We ran HSE06 on r2SCAN geometries on a Ga atom (neighbours O at 1.77, 1.78 and 1.78 Å; nearest metal Ga at 2.88 Å; 2.45 Å from the defect) at an O vacancy (charge +2; the missing O was bonded to 3 Ga; nearest metals Ga at 2.1 Å, Ga at 2.4 Å, Ga at 2.5 Å, In at 3.2 Å and Ga at 3.3 Å) in amorphous In-Ga oxide (In:Ga = 1:2) (remark: such values missed their lab check; a learned potential made the glass) and found that its ⁷¹Ga QCC (C_Q) is 66.8 MHz and its ηQ is 0.09.
When the Te-vacancy pair (Te_As–V_As) in CuAu-I ordered In0.5Ga0.5As (In and Ga in alternate (001) planes (the real alloy is mostly random), charge +2, atom: Te with 2 Ga at 2.71 to 2.75 Å and 2 In at 2.83 to 2.93 Å, part of the defect) is calculated with r2SCAN ΔSCF (remark: such values missed their lab check, which had only other elements; one k-point can split like atoms by about 0.3 eV), the Te 3d core-level binding energy shift relative to substitutional Te on the As site in charge state +1 is 0.01 eV, the initial-state Te 3d binding-energy shift with respect to the Te_As defect with charge +1 is 0.03 eV and the final-state contribution to the Te 3d core-level shift relative to Te on the As site in charge state +1 is -0.02 eV.